First-principles data

Within GGA-PBEsol, AlIn$_{3}$ [Pm$\bar{3}$m] (remark: doubtful: the cell and its end members may not have kept one structure) is found to have an energy of mixing from Al and In in the Fm-3m structure of 108.7 meV/atom.